Simulation summary

NaCoSi (P4/nmm, no. 129); r²SCAN; V/N 17.0 Å³/atom
Lu2CuSe3Br (P3m1, no. 156); HSE; computed E_g 1.29 eV
Li2ZnGeSe4 (I-4); r²SCAN+rVV10; heat of formation -0.89 eV per atom
Pb2MgF6 (I4/mmm); r²SCAN; r2SCAN-calculated ε_inf 3.15